DFT results

PBEsol predicts that Sr2Ag2PSb [P-6m2] (at 1.5 GPa) has a cell volume per atom of 24 A^3/atom.

r2SCAN gives In2CuAgSe4 [I-42m, No. 121] an a-axis length of 5.947 Å, a cell length c of 11.86 Å, a density of 5.678 g/cc and an average nearest-neighbor distance ⟨dNN⟩ of 2.494 Å.

HSE06 predicts that La3Ca3As2PS3 [Cm, No. 8] (constrained to the Ca3Y3As2PS3 lattice) has an average nearest-neighbor distance ⟨dNN⟩ of 2.843 Å and an average La-site bond length (6 nearest neighbors) of 2.903 Å.

r2SCAN predicts that Ba8Cu3Au3Zn2 [P1] has a N(E) within ~0.4 eV of EF of 0.751 states/eV per atom.